DFT results

Within r²SCAN, Sr2Pd4GeP3 [P-4m2] is found to have a ħω_p (intraband, unscreened) of 4.33 eV, a lowest unscreened intraband plasma energy over electric-field directions of 3.49 eV, a position of the lowest plasmon resonance of 15.11 eV, a quasi-static Q_LSPR (−ε_1/ε_2) at 633 nm of 0.81, an opaque-surface solar absorptance α_sol of 39 % and a light transmittance τ_v of a 10 nm layer of 46 %.